Calculated properties

[r2SCAN] germanium substitutional impurity on the silicon site at the interface between Mo(110) and 4H-SiC(0001), at a coverage of 1.22 × 10¹⁴ atoms cm⁻² (remark: the cell has a built-in field; an idealized interface; this method failed its lab check on Si and Ge): electron injection barrier at the contact = 1.70 eV, hole Schottky barrier height = 0.90 eV
[r2SCAN with HSE06 band edges] Cd2SeTe (001)/ZrSi interface (remark: this method failed a lab check: a barrier's change between two contacts on one III–V crystal; this method failed a lab check: a barrier's change between two nitrides or other such compounds on Si or Ge): electron barrier height = 0.20 eV, hole barrier height = 0.90 eV
[r2SCAN+rVV10 with HSE06 band edges] CoSi2 (111)–monolayer SnS2 interface (remark: this method failed a lab check: a barrier's change between two contacts, against spectra): electron barrier height = 0.014 eV, hole barrier height = 2.45 eV
[r2SCAN+rVV10 with HSE06 band edges] film of CoSi (110) [P213] on CuGaS2 (110) [I-42d] (remark: this method failed a lab check: a barrier's change between two metals on one substrate): electron barrier height = 1.03 eV, hole barrier height = 1.16 eV
[r2SCAN with HSE06 band edges] BeTe (110)/Mo interface (remark: this method failed a lab check: a barrier's change between two contacts on one III–V crystal; this method failed a lab check: a barrier's change between two nitrides or other such compounds on Si or Ge): electron barrier height = 1.45 eV, hole barrier height = 0.96 eV
[r2SCAN with HSE06 band edges] GaN (0001)/ZrRu2 interface (remark: this method failed its lab check): electron barrier height = 0.13 eV, hole barrier height = 3.02 eV
[r2SCAN with HSE06 band edges] BP (110)/Rh3Se8 interface (remark: this method failed its lab check): electron barrier height = 1.33 eV, hole barrier height = 0.62 eV
[r2SCAN with hybrid band edges] amorphous Ho0.9Ga0.1O1.5 on GaN (remark: a learned potential made the glass; this method failed a lab check: barrier for electrons; 4f levels left out): conduction-band edge of Ho0.9Ga0.1O1.5 above that of GaN = 1.408 eV